BaSr2In2O6 (I4mm)
functional: r2SCAN meta-GGA
energy above the ground-state hull: 46 meV/atom
energy of cohesion: 4.93 eV per atom
theoretical density: 5.96 g cm⁻³

tetragonal In2SbTe (P4/mmm)
functional: r2SCAN+rVV10
minimum indium–antimony bond distance d_min: 3.05 Å
minimum indium–tellurium bond distance d_min: 3.05 Å

monoclinic La6RhSe5 (C2/m)
functional: r2SCAN+rVV10
optical reflectivity R at 450 nm: 31 %
optical reflectivity R at 550 nm: 19 %
optical reflectivity R at 633 nm: 25 %
optical reflectivity R at 650 nm: 26 %

quadruple perovskite CaCu3Mn4O12 (Im-3)
functional: r2SCAN+U
energy above the ground-state hull: 1 meV/atom
theoretical density: 5.72 g cm⁻³

orthorhombic Ta5Nb6Rh (Cmmm)
functional: r2SCAN meta-GGA
lightness in the CIE L*a*b* color space: 83
a* value: 1
color parameter b*: 5
colour coordinate C* (CIELAB): 5

Ba3Te2Se (P-3m1)
functional: r2SCAN+rVV10
energy above the ground-state hull: 11 meV/atom
energy of cohesion: 4.59 eV per atom
theoretical density: 5.08 g cm⁻³
E_form (SOC): -2.192 eV per atom

K2WBr4F2 (C2/m)
functional: r2SCAN+U+rVV10
effective mass of holes at 10° to the bc-plane normal: 3.1 m₀
effective mass of holes in the b direction: 8.6 m₀
m_h at 10° to [001]: 9.4 m₀

monoclinic Rb2TlCeCl6 (P21/c)
functional: r2SCAN+U shifted to the HSE06 gap
E_onset (direct absorption, α = 1/μm): 6.15 eV
calculated onset energy in excess of the band gap E_g: 1.37 eV
E_onset (direct absorption, α = 10/μm): 7.21 eV
589 nm absorption coefficient due to k-conserving transitions: 0.00 per μm
ideal solar cell efficiency η (thickness L = 0.5 μm, direct absorption): 0.0 %